isolated neutral Ni–Cd atom pair, lowest state found, E(AB) − E(A) − E(B) / scalar-relativistic r2SCAN (remark: not checked against measurements) / energy relative to the separated atoms at R = 0.3 Å: 8462.6 eV / energy relative to the separated atoms at R = 0.35 Å: 5692.3 eV / energy relative to the separated atoms at R = 0.4 Å: 3956.7 eV / energy relative to the separated atoms at R = 0.45 Å: 2851.3 eV / energy relative to the separated atoms at R = 0.5 Å: 2067.2 eV / energy relative to the separated atoms at R = 0.6 Å: 1082.2 eV